DFT results

1. Y3AsTe2 (space group #164), neutral As vacancy, 54-atom supercell, referenced to the pure elements: SevenNet-l3i5 (machine-learned potential) energy of formation 3.9 eV
2. SrIr4Zn8 (space group #12), neutral N interstitial defect, 26-atom supercell, referenced to the pure elements: BLYP (remark: doubtful: it includes the strain energy of another functional's geometry) energy of formation 1.5 eV
3. chalcopyrite AgAlS2, neutral Al vacancy, 40-atom supercell, referenced to the pure elements: SevenNet-0+D3(BJ) (machine-learned potential) energy of formation 4.7 eV
4. VCrPd6 (space group #123), neutral C interstitial defect, 32-atom supercell, referenced to the pure elements: hybrid DFT (HSE06) (remark: doubtful: it includes the strain energy of another functional's geometry) energy of formation 1.6 eV
5. ZrMnPt2 (space group #139), neutral Pt-on-Zr antisite, 32-atom supercell, referenced to the pure elements: DFT-PBEsol energy of formation 1.5 eV
6. In3Ga2As3Sb2 (space group I-4m2), neutral Ga vacancy, 30-atom cell, from the pure elements: r2SCAN+D4 energy of formation 2.9 eV
7. SrAlVO5 (space group C2/c), neutral V vacancy, 32-atom cell, from the pure elements: hybrid DFT (HSE06) energy of formation 12.8 eV
8. CaAu2Zn5 (space group #71), neutral N interstitial defect, 24-atom supercell, referenced to the pure elements: hybrid DFT (HSE06) (remark: doubtful: it includes the strain energy of another functional's geometry) energy of formation 1.2 eV
9. TaWMoP3 (space group #146), neutral W vacancy, 24-atom supercell, referenced to the pure elements: hybrid DFT (HSE06) (remark: doubtful: it includes the strain energy of another functional's geometry) energy of formation 1.7 eV
10. LaScRhSi2 (space group #119), neutral Rh vacancy, 25-atom supercell, referenced to the pure elements: SevenNet-0 (machine-learned potential) energy of formation 2.2 eV
11. Zr2SnPtSe8 (space group #156), neutral Se vacancy (site 1 of 8), 36-atom supercell, referenced to the pure elements: MS-PBEl (remark: doubtful: it includes the strain energy of another functional's geometry) energy of formation 2.8 eV
12. Ti6PtNiSi8 (space group #6), neutral Ti vacancy (site 6 of 6), 32-atom supercell, referenced to the pure elements: OFR2 (remark: doubtful: it includes the strain energy of another functional's geometry) energy of formation 1.9 eV
13. CuInGa4O8 (space group #216), neutral In-on-Ga antisite, 28-atom supercell, referenced to the pure elements: OFR2 (remark: doubtful: it includes the strain energy of another functional's geometry) energy of formation 1.1 eV
14. La3Pd (space group #63), neutral La self-interstitial, supercell size: 24 atoms, chemical potential limit: Pd-rich: DFT (LDA) (remark: doubtful: it includes the strain energy of another functional's geometry) energy of formation 1.1 eV
15. Ga6P4AsSb (space group P3m1), neutral P vacancy (site 4 of 4), 36-atom cell, from the pure elements: DFT-PBEsol (remark: doubtful) energy of formation 3.3 eV
16. InGa5P4As2 (space group #6), neutral Ga vacancy (site 3 of 5), 24-atom supercell, referenced to the pure elements: DFT-PBEsol energy of formation 2.7 eV